Simulation summary

Experiment gives bulk SiO2 (quartz, P3121) a band gap of 9.0 eV (approximate). Within HSE06, the (001) surface of alpha-cristobalite SiO2 (P41212) (5.3 Å film) is found to have a theoretical band-gap energy of 5.1 eV.